Q: What does r²SCAN+D3(BJ) give for gallium(III) oxide [R-3] (at 3 GPa)?
A: The theoretical energy band gap is 3.65 eV.
Measurements on Ga2O3 (C2/m) at ambient pressure find a band gap of 4.8 eV (approximate).

Task: estimate the MS-B86bl result for LaCu2BiO2Te2 [P4mm] (remark: doubtful: the gap is so narrow that the bands may be crossed or inverted).
Answer: theoretical energy band gap 0.05 eV

Q: What does r2SCAN meta-GGA give for LaSnN [P4/nmm]?
A: The crystal density is 5.811 g/cm³, the mean nearest-neighbour (NN) spacing is 2.619 angstrom, the length of lattice vector a is 4.192 angstrom, the unit-cell edge length c is 8.832 angstrom and the average N-site bond length (4 nearest neighbors) is 2.371 angstrom.

Q: What does HSE06 hybrid DFT give for PbSn2S2Se [Cmc2_1]?
A: The formation enthalpy is -0.45 eV per atom.

Task: estimate the HSE06 hybrid DFT result for wurtzite zinc oxide [P6_3mc] (-1.2% biaxial strain in the (10-10) plane).
Answer: lowest q = 0 optical phonon frequency ν_opt (minus sign if imaginary) 97.20 cm^-1

Q: What does r2SCAN meta-GGA give for SiTiN2O [I4mm]?
A: The cell volume per atom is 12.3 Å³ per atom.

Q: What does r2SCAN meta-GGA give for LaTiBiO6 [P312]?
A: The lowest q = 0 optical phonon frequency ν_opt (minus sign if imaginary) is 77.28 cm^-1.

Task: estimate the SCAN result for ScNi2Si2 [I4/mmm].
Answer: DOS near E_F (about ±0.2 eV) 0.646 states/eV per atom

Q: What does DFT-LDA give for InCdVBr6 [P312]?
A: The formation enthalpy is -1.10 eV per atom.

Q: What does HSE06+D3(BJ) give for AlGaSSe2 [Cm]?
A: The cell volume per atom is 20.9 Å³ per atom.

Q: What does BEEF-vdW give for LuCu4In [F-43m]?
A: The DOS near E_F (about ±0.2 eV) is 0.138 states/eV per atom, the G_VRH is 52.56 GPa, the E_Hill is 133.4 GPa, the elastic modulus C11 is 154.2 GPa, the elastic modulus C12 is 66.96 GPa and the elastic modulus C44 is 59.52 GPa.

Q: What does HSE06 hybrid DFT give for MgBiO3 [R-3] (+1% biaxial strain in the (10-10) plane)?
A: The cell volume per atom is 13.5 Å³ per atom.